Computed values

HSE06 gives BiSb [#160] a theoretical least direct gap of 0.45 eV.
HSE06 gives LiSr3RuO6 [#167] a theoretical least direct gap of 2.93 eV.